{"compound": "a-SiO₂ with a surface OH coverage of 4.1 per nm²", "system": "reaction Ru(C6H6)(chd) → Ru(C6H6)* + chd (Ru(C6H6)(chd) = (benzene)(1,3-cyclohexadiene)ruthenium) at a full inhibitor layer of (dimethylamino)trimethylsilane (bound by SiMe3(NMe2) + H* → SiC3H9* + C2H7N; 2.8 per nm²), surface cell area 1.45 nm², p = 10 Pa", "method": "transition-state theory on r2SCAN+rVV10", "remark": "not checked against measurements; a higher saddle may lie on the way; a spectator ligand has slipped on or left its metal; from a constrained structure, not a true saddle; one patch of a glass that a learned potential made; the constraint may raise the top; the slab has a lower form; the true top may be higher; with estimated vibrations", "base-10 logarithm of the per-site net rate in s⁻¹ at 150 °C, assuming no competing reactions": -48.1, "base-10 logarithm of the per-site net rate in s⁻¹ at 250 °C, assuming no competing reactions": -39.1, "base-10 logarithm of the per-site net rate in s⁻¹ at 350 °C, assuming no competing reactions": -33.0}
{"compound": "a-HfO₂ with a surface OH coverage of 6.7 per nm²", "system": "reaction [C5H9O2]* + HfCp(NMe2)3 → NMe2* + [C5H9O2]Hf(C5H5)(NMe2)2* (HfCp(NMe2)3 = (cyclopentadienyl)tris(dimethylamido)hafnium) at a full inhibitor layer of pivalic acid (bound by tBuCOOH + OH* → C5H9O2* + H2O; 3.3 per nm²), surface cell area 1.19 nm², p = 10 Pa", "method": "transition-state theory on ωB97M-V//r2SCAN+rVV10", "remark": "not checked against measurements; from a constrained structure, not a true saddle; one patch of a glass that a learned potential made; the final products' energy is unknown; with estimated vibrations", "base-10 logarithm of the per-site net rate in s⁻¹ at 150 °C, assuming no competing reactions": -29.2, "base-10 logarithm of the per-site net rate in s⁻¹ at 250 °C, assuming no competing reactions": -25.0, "base-10 logarithm of the per-site net rate in s⁻¹ at 350 °C, assuming no competing reactions": -22.2}
{"compound": "amorphous Si3N4 with 4.3 F and 4.3 NH per nm²", "system": "reaction N-H* + MoF6 → N-MoF5* + HF, 1.16 nm² cell, gas at 10 Pa", "method": "transition-state theory on rev-vdW-DF2//r2SCAN+rVV10", "remark": "this method missed its lab check on sticking probabilities; its edge-sharing tetrahedra may be unusually reactive; one patch of a glass that a learned potential made; the slab has a lower form; with estimated vibrations", "base-10 logarithm of the per-site net rate in s⁻¹ at 150 °C, assuming no competing reactions": -7.3, "base-10 logarithm of the per-site net rate in s⁻¹ at 250 °C, assuming no competing reactions": -5.9, "base-10 logarithm of the per-site net rate in s⁻¹ at 350 °C, assuming no competing reactions": -5.0, "base-10 logarithm of the per-site net rate in s⁻¹ at 450 °C, assuming no competing reactions": -4.3}
{"compound": "a-Al₂O₃ with a surface OH coverage of 7.2 per nm²", "system": "reaction Ru(tmm)(CO)3 → Ru(tmm)(CO)2* + CO (Ru(tmm)(CO)3 = tricarbonyl(trimethylenemethane)ruthenium) at a full inhibitor layer of acetic acid (bound by AcOH + OH* → C2H3O2* + H2O; 5.4 per nm²), surface cell area 1.11 nm², p = 10 Pa", "method": "transition-state theory on rev-vdW-DF2//r2SCAN+rVV10", "remark": "not checked against measurements; a higher saddle may lie on the way; a surface atom is drawn up, over an unknown barrier; an unconfirmed saddle; one patch of a glass that a learned potential made; the reference layer relaxed to a lower form; the slab has a lower form; with estimated vibrations", "base-10 logarithm of the per-site net rate in s⁻¹ at 150 °C, assuming no competing reactions": -32.3, "base-10 logarithm of the per-site net rate in s⁻¹ at 250 °C, assuming no competing reactions": -26.2, "base-10 logarithm of the per-site net rate in s⁻¹ at 350 °C, assuming no competing reactions": -22.0}